First-principles data

r2SCAN+rVV10 run on hydroxylated β-Ga₂O₃(010) surface (initially 5.8 terminal OH nm⁻² and 5.8 bridging OH nm⁻²) at an adsorbed HF coverage of 4.4 nm⁻², reaction HF(g) → HF(surface, split or whole), 1.37 nm² surface cell (remark: not checked against measurements) finished: average reaction energy from zero to this coverage = -1.36 eV, coverage-averaged reaction energy, 2.9 nm⁻² → this coverage = -1.34 eV
r2SCAN ΔSCF on r2SCAN+rVV10 geometries run on dimerized (100) surface of Si₀.₅Ge₀.₅ with (2×1) periodicity and one hydrogen atom adsorbed on each dimer atom, C atom (in C12H15Ru; bonded to H and 2 C; one of 3 alike) of reacted (benzene)(1,3-cyclohexadiene)ruthenium (turned into C12H15Ru (with H from the slab, on Si)), surface coverage 0.82 nm⁻² (remark: not checked against measurements; one random arrangement of the alloy; other products may be lower; less sure, as electrons probably drifted into a level that the hole pulls down) finished: core-level C 1s binding-energy shift (relative to C bonded to H, 2 C and Ru in gaseous Ru(C6H6)(chd), 1.41, 1.42 and 2.24 Å from its heavy neighbours) = -0.81 eV, final-state (screening) part of the C 1s shift (relative to C bonded to H, 2 C and Ru in gaseous Ru(C6H6)(chd), 1.41, 1.42 and 2.24 Å from its heavy neighbours) = -1.48 eV
LDA run on RP-type layered perovskite Ca₃Zr₂O₇, (001) film at +2% biaxial strain, space group Cmc21, the ideal Ruddlesden-Popper cell's axes a ≤ b (remark: not checked against measurements) finished: site-averaged Zr polar displacement δa = 0.052 angstrom, average polar shift of Zr in the b direction = 0.052 angstrom, mean polar displacement Δ_Zr along c = 0.000 angstrom, formal-charge ionic polarization = 16.4 μC/cm2
CCSD(T)//ωB97X-D3(BJ) run on the gas-phase silylation ZrF4 + SiH4 → Zr(SiH3)F3 + HF (remark: not checked against measurements; the saddle lies below the separated products; its basis overbinds saddles with such heavy atoms, so the barrier is probably too low) finished: ΔH‡(298 K) relative to separated reactants on the singlet surface = 204.3 kJ mol⁻¹
r2SCAN+rVV10 run on monoclinic HfO₂, space group P21/c, with Si substituted on 6.25% of the cation sublattice, in-plane cell vectors of the polar phase's (111) plane scaled by -1% biaxial strain, own orientation of lowest energy, one special quasi-random Hf₃₀Si₂O₆₄ cell (remark: the monoclinic phase is strongly distorted) finished: effective coordination of Si atoms = 4.9, mean Si bond length = 1.744 angstrom, effective coordination of Hf atoms = 6.2, mean Hf bond length = 2.107 angstrom, effective coordination of O atoms = 3.0, mean O bond length = 2.066 angstrom
PBEsol run on Cu_6/SiO₂(101) (α-cristobalite, 2.4 OSiMe3 nm⁻², 2.4 OH nm⁻²), putative global minimum, unreacted with the surface (remark: the same calculation in r2SCAN+rVV10 missed its lab check; may include a change of the surface itself; an atom lies within the surface) finished: energy per atom above the bulk-metal reference = 1.67 eV, average energy per atom needed to remove all atoms of the cluster from the surface to vacuum as free atoms = 2.41 eV, dissociation energy into adsorbed 4-atom and 2-atom clusters = 1.69 eV, dissociation energy into adsorbed 3-atom and 3-atom clusters = 3.10 eV
r2SCAN run on amorphous gallium zinc oxide with an atomic Ga:Zn ratio of 1:2, Zn atom (bonded to 4 O; 3.93 Å from the defect) at interstitial H (charge +1; as a hydroxyl; nearest metals Ga at 2.4 Å, Zn at 2.4 Å, Zn at 2.4 Å, Zn at 2.7 Å and Zn at 2.9 Å) (remark: not checked against measurements; a learned potential made the glass; includes a lasting rearrangement of the glass; without the cell's charged background, about 0.2 eV higher per unit of positive charge; with the core hole its sign may differ) finished: initial-state Zn 1s core-level shift (CLS) from the mean Zn binding energy in the defect-free film = -0.31 eV, defect-induced initial-state shift in the Zn 1s binding energy of the same atom = -0.06 eV
DD-RSH-CAM run on InSb, Hᵢ center finished: nearest-neighbor H-Sb distance (charge state +1) = 1.75 angstrom
DD-PBE0 run on one extra H2O molecule (intact or dissociated into two OH groups) in a-InGaZnO₄ (cooling rate 3 K/ps), at a site beside a void where it rests at charge 0 as two hydroxyls, with O bonded to In at 2.20 Å, In at 2.29 Å, In at 2.44 Å, and O bonded to Ga at 1.91 Å, Zn at 1.98 Å, Fermi level at the conduction band minimum, against water vapour (remark: a learned potential made the glass; not checked against measurements, and a related check on crystals missed; without dispersion; one site in one model) finished: formation energy in charge state 0 = -1.00 eV
r2SCAN+rVV10 run on (0001) surface of GaN, hydrogen-terminated away from the reaction site, reaction AlCH3(g) + NH2* → NH(AlH(CH3))* (insertion in a surface bond) at a surface Ga atom, 3/4 ML H, with an H-terminated Ga neighbour, 1.05 nm² supercell (remark: the surface rearranged as it relaxed) finished: zero-point energy correction to the activation energy from the adsorbed state = -0.18 eV, zero-point vibrational contribution to the energy of the activated complex, relative to the separated reactants = -0.05 eV, zero-point energy correction to the adsorption energy before reaction = 0.12 eV, ZPE contribution to the overall reaction energy, from the separated reactants to the product = -0.02 eV
r2SCAN on HSE06 geometries run on hexagonal La₂O₃, v(O) center, charge +1, spin 1/2, on the O site with 6 La at a mean 2.73 Å, about D3d symmetry, nucleus: O with 4 La at 2.37 to 2.40 Å, 2.4 Å from the atom with the most spin, mean of 6 alike (remark: in a test radical the isotropic part was over 25% off the all-electron value) finished: a_iso(¹⁷O) = -1.24 MHz, ¹⁷O dipolar hyperfine coupling T (A∥ = a_iso + 2T) = -0.30 MHz
r2SCAN + Boltzmann transport with a constant relaxation time run on Pb₃Sr₂ (space group P4/mbm), crystal structure from r2SCAN (remark: this method missed its lab check on Hall coefficients for a constant mean free path) finished: 295 K ordinary Hall coeff. (low field, B along a, − for electrons, + for holes) = 0.036 ×10⁻¹⁰ m³/C, low-field ordinary Hall coefficient RH at 295 K for B ∥ c = 11.2 ×10⁻¹⁰ m³/C, orientationally averaged weak-field ordinary Hall coefficient at 295 K = 3.77 ×10⁻¹⁰ m³/C
r2SCAN run on 3C-CSi, Hᵢ center, 3C polytype, charge +1, Cs symmetry, atom: the defect's H, with 1 C and 1 Si as neighbours finished: ∠C–H–Si = 88 deg
r2SCAN+rVV10 run on non-crystalline HfO₂ with 6.7 surface OH groups per square nanometer, reaction O-H* + Hf(MeCp)2Me(OMe) → O-Hf(MeCp)2(OMe)* + CH4 (Hf(MeCp)2Me(OMe) = methoxo(methyl)bis(methylcyclopentadienyl)hafnium) at a full inhibitor layer of bis(dimethylamino)dimethylsilane (bound by SiMe2(NMe2)2 + H* → SiC4H12N* + C2H7N; 1.7 per nm²), 1.19 nm² supercell (remark: not checked against measurements; a surface atom is drawn up, over an unknown barrier; an unconfirmed saddle; one patch of a glass that a learned potential made) finished: energy of the transition state with respect to the separated reactants = 1.47 eV, activation barrier relative to the adsorbed state = 2.17 eV, transition-state energy difference between the inhibited and uninhibited surfaces (inhibited − uninhibited, each at its best site) = 2.09 eV
PBEsol (partly with r2SCAN force constants) + T-matrix and Boltzmann transport run on AsGa, La(Ga) center, neutral charge state, relaxed off-site La configuration (remark: the same calculation in r2SCAN missed its lab check; from a small supercell, whose images affect the defect strongly) finished: defect concentration giving ΔκL/κL,0 = −10% at 300 K = 3.2e+18 per cm³, defect concentration giving ΔκL/κL,0 = −50% at 300 K = 6.4e+19 per cm³
PBE0-D3(BJ)/SMD//B3LYP-D4 run on aqueous Si–C hydrolysis by H2O in SiC or SiCO modeled as a Si(OH)₃-CH₂SiH₃ cluster, no further explicit waters, etchant at 1 mol/L, direct path with no adduct (remark: this method missed its lab check) finished: G_rel of the reactant complex (RC) at 25 °C, with the infinitely separated reactants set to zero = 5.5 kJ mol⁻¹, Gibbs energy of the transition state relative to the separated reactants (Si-O forms, Si-C breaks and H transfer, 25 °C) = 196.8 kJ/mol, Gibbs free energy change from the separated reactants to the product complex at 25 °C = -62.6 kJ mol⁻¹